Computed values

Crystal & System & Method & Remark & Thermodynamic charge-state transition energy (+2/+1) measured from the valence band top of 4H-SiC [eV] & Thermodynamic charge-state transition energy (+1/0) measured from the valence band top of 4H-SiC [eV] & Thermodynamic charge-state transition energy (0/-1) measured from the valence band top of 4H-SiC [eV] \\
\hline
Si vacancy near the interface of SiO2 on 4H-SiC(11-20) & in 4H-SiC, 5.3 Å from interface 2, site coordinated by 4 C & HISS & one site in one model; the defect moves or rebonds away from this site; the same calculation in HSE06 missed its lab check & 1.42 & 2.29 & 1.92 \\